Calculated properties

Calculations on As$_2$In$_4$NP (#6) (+2.4% uniaxial strain along [010], other dimensions held) with DFT-PBE yield a mean distance to the nearest neighbour of 2.432 Å, a shortest distance from In to its first shell of neighbours of 2.214 Å and a longest distance from In to its first shell of neighbours of 2.659 Å.

With DFT-PBE, we obtain for a 2D slab of AlCuI$_4$ (-0.5% biaxial strain in its plane) a mean distance to the nearest neighbour of 2.778 Å, a height between the outermost atoms of 3.334 Å, a shortest distance from Al to its first shell of neighbours of 2.725 Å and a longest distance from Al to its first shell of neighbours of 2.835 Å.

With DFT (r2SCAN), we obtain for Al$_2$As$_5$In$_3$ (#160) (+2% biaxial strain in the (0001) plane, other dimensions held) a mean distance to the nearest neighbour of 2.566 Å, a shortest distance from As to its first shell of neighbours of 2.463 Å and a longest distance from As to its first shell of neighbours of 2.672 Å.

Calculations on InS (#58) (+3% shear strain between [100] and [001]) with DFT (r2SCAN) yield a mean distance to the nearest neighbour of 2.525 Å, a shortest distance from In to its first shell of neighbours of 2.525 Å and a longest distance from In to its first shell of neighbours of 2.800 Å.

With DFT (r2SCAN), we obtain for Ge$_2$Ni$_2$Th (#139) (+1.5% biaxial strain in the (001) plane, other dimensions held) a mean distance to the nearest neighbour of 2.554 Å, a shortest distance from Th to its first shell of neighbours of 3.210 Å and a longest distance from Th to its first shell of neighbours of 3.532 Å.

In experiments on AuCd (Pm-3m), a = 3.34 Å (CsCl type). Calculations on CsCl-type AuCd with DFT-PBEsol yield a mean distance to the nearest neighbour of 2.874 Å, a lattice constant a of 3.318 Å and a mean distance from the Cd site to its 8 nearest neighbours of 2.874 Å.

Calculations on Ni3ZnN (Pm-3m) (on the lattice of Ni3ZnC) with DFT-PBE yield a mean distance to the nearest neighbour of 2.042 Å and a mean distance from the N site to its 6 nearest neighbours of 1.885 Å.

With DFT-PBEsol, we obtain for SSeZn$_2$ (#8) (+1% biaxial strain in the (100) plane, other dimensions held) a mean distance to the nearest neighbour of 2.364 Å, a shortest distance from Zn to its first shell of neighbours of 2.333 Å and a longest distance from Zn to its first shell of neighbours of 2.459 Å.

Calculations on TaW₂ReSe₈ (Pmm2) ([001] axis strained by +1.6%, remaining dimensions unchanged) with PBE+D3(BJ) yield a mean distance to the nearest neighbour of 2.538 Å, a shortest distance from Se to its first shell of neighbours of 2.519 Å and a longest distance from Se to its first shell of neighbours of 2.578 Å.

With DFT-PBE, we obtain for CoRh (#166) (+3.6% biaxial strain in the (11-20) plane, other dimensions held) a mean distance to the nearest neighbour of 2.648 Å, a shortest distance from Rh to its first shell of neighbours of 2.648 Å and a longest distance from Rh to its first shell of neighbours of 2.720 Å.

With DFT-PBEsol, we obtain for MnP-type NiSi (Pnma) (+3% shear strain between [010] and [100]) a mean distance to the nearest neighbour of 2.264 Å, a shortest distance from Si to its first shell of neighbours of 2.264 Å and a longest distance from Si to its first shell of neighbours of 2.690 Å.

Calculations on CuO$_2$Sc (#194) (on the lattice of CuInO2) with DFT-PBEsol yield a mean distance to the nearest neighbour of 1.933 Å and a mean distance from the Sc site to its 6 nearest neighbours of 2.162 Å.